DFT results

Q: What does HSE06 give for rhombohedral BiFeO3 [R3c] (-3% biaxial strain in the (0001) plane) (remark: doubtful: two programs disagree under PBEsol)?
A: The d_min(O–first shell) is 1.924 Å.

Task: estimate the HSE06 result for monoclinic Sr2Sc3InO8 [#8].
Answer: d_min(O–first shell) 2.029 Å and first-shell O bond distance (max.) 2.302 Å

Q: What does r²SCAN give for monoclinic CaPtAs2O8 [#12] (+1% (001) biaxial strain) (remark: doubtful: two programs disagree under PBEsol)?
A: The d_min(O–first shell) is 1.644 Å.

Task: estimate the r²SCAN result for α-Zn2V2O7.
Answer: d_min(O–first shell) 1.659 Å and first-shell O bond distance (max.) 1.772 Å

Task: estimate the r²SCAN result for tetragonal AgCuAsO4 [#82] (under +3% shear between [100] and [001]) (remark: doubtful: two programs disagree under PBEsol).
Answer: d_min(O–first shell) 1.699 Å

Q: What does r²SCAN give for M-type LuTaO4 [C2/c]?
A: The d_min(O–first shell) is 1.862 Å and the first-shell O bond distance (max.) is 1.941 Å.

Q: What does r²SCAN give for monoclinic Bi2Si2O7 [#12]?
A: The d_min(O–first shell) is 1.624 Å and the first-shell O bond distance (max.) is 1.643 Å.

Task: estimate the HSE06 result for monoclinic ScO2 [#12].
Answer: d_min(O–first shell) 1.424 Å and first-shell O bond distance (max.) 2.124 Å

Task: estimate the r²SCAN result for monoclinic CaSbO2Cl [#11].
Answer: d_min(O–first shell) 1.961 Å and first-shell O bond distance (max.) 2.184 Å

Q: What does r²SCAN give for wolframite-type MgMoO4 [P2/c]?
A: The d_min(O–first shell) is 1.777 Å and the first-shell O bond distance (max.) is 2.180 Å.

Task: estimate the r²SCAN result for cubic HgO2 [#205] (pressure: 15 GPa) (remark: doubtful).
Answer: d_min(O–first shell) 1.453 Å and first-shell O bond distance (max.) 1.453 Å

Task: estimate the HSE06 result for M-YTaO4 [#15].
Answer: d_min(O–first shell) 1.858 Å and first-shell O bond distance (max.) 1.942 Å

Q: What does r²SCAN give for tetragonal NaZnAsO4 [#82] (-2% [100] uniaxial strain) (remark: doubtful: two programs disagree under PBEsol)?
A: The d_min(O–first shell) is 1.691 Å and the first-shell O bond distance (max.) is 1.693 Å.

Task: estimate the r²SCAN result for ScVO4 [P2/c].
Answer: d_min(O–first shell) 1.706 Å and first-shell O bond distance (max.) 1.861 Å

Q: What does r2SCAN+D3(BJ) give for monoclinic SrCaBi4O8 [#8]?
A: The d_min(O–first shell) is 2.006 Å and the first-shell O bond distance (max.) is 2.263 Å.

Task: estimate the r2SCAN+D3(BJ) result for SO3 [P21/c].
Answer: d_min(O–first shell) 1.407 Å and first-shell O bond distance (max.) 1.631 Å

Task: estimate the HSE06 result for monoclinic K2Li2PtO4 [#12].
Answer: d_min(O–first shell) 1.832 Å and first-shell O bond distance (max.) 2.066 Å

Q: What does r²SCAN give for orthorhombic Ta2O5 [#59] (+2% [001] uniaxial strain) (remark: doubtful: two programs disagree under PBEsol)?
A: The d_min(O–first shell) is 1.824 Å.

Task: estimate the HSE06 result for wolframite-type NiMoO4 [P2/c] (remark: not the ground state).
Answer: d_min(O–first shell) 1.770 Å and first-shell O bond distance (max.) 2.154 Å

Q: What does r²SCAN give for monoclinic Sr2GeO4 [#11]?
A: The d_min(O–first shell) is 1.755 Å and the first-shell O bond distance (max.) is 1.764 Å.